Simulation summary

compound & space group & functional & remark & net magnetization [μB/atom] \\
\hline
tetragonal Al$_{2}$CrS$_{4}$ & I4/m & r2SCAN+rVV10 & - & 0.00 \\
trigonal Ca$_{4}$ZnO$_{5}$ & P3m1 & HSE & - & 0.00 \\
orthorhombic Rb$_{2}$Pd$_{3}$Se$_{4}$ & Fmmm & r²SCAN & - & 0.00 \\
monoclinic AgAsS$_{2}$ & Cc & r²SCAN & - & 0.00 \\
UO2 & Cmce & r²SCAN & - & 0.67 \\
orthorhombic FeO & Pnma & r2SCAN+rVV10 & - & 0.00 \\
NdMo2SiC & Cmcm & GGA-PBE & 4f moments left out & 0.00 \\
cubic ScNbCo$_{4}$ & F-43m & GGA-PBEsol & - & 0.00 \\
LiFeBO3 & P63/m & r2SCAN+U & - & 0.00 \\
orthorhombic NaAgO$_{2}$ & Cmcm & r²SCAN & - & 0.00 \\
tetragonal BaPb$_{3}$Cl$_{4}$F$_{4}$ & P4mm & HSE & - & 0.00 \\
Sr2Ca2NiO5 & C2/m & r2SCAN+U & - & 0.20 \\
monoclinic Ba$_{3}$Au$_{2}$O$_{6}$ & C2/m & r2SCAN+rVV10 & - & 0.00 \\
monoclinic K$_{6}$NiCrS$_{6}$ & Cm & r²SCAN & - & 0.00 \\
rhombohedral Zr$_{2}$FeCo$_{3}$ & R-3m & r²SCAN & - & 0.87 \\
trigonal RaHfF$_{6}$ & P3m1 & PBE0 & - & 0.00 \\
monoclinic Mn$_{2}$O$_{3}$ & C2/c & r2SCAN+U+rVV10 & - & 0.00 \\
monoclinic Ge$_{3}$O$_{4}$F$_{4}$ & Cm & r2SCAN+rVV10 & - & 0.00 \\
trigonal CaGdZn$_{2}$Ge$_{2}$ & P-3m1 & r²SCAN & - & 1.24 \\
MnVO$_{3}$-I & - & r2SCAN+rVV10 & - & 0.00 \\
SrTa2O6 & P63/mcm & r²SCAN & - & 0.00 \\
hexagonal LiFe$_{6}$Ge$_{6}$ & P6/mmm & GGA-PBE & - & 0.00 \\
rhombohedral Ba$_{2}$OS & R-3m & r²SCAN & - & 0.00 \\
TiRhGa & P63/mmc & r²SCAN & - & 0.03 \\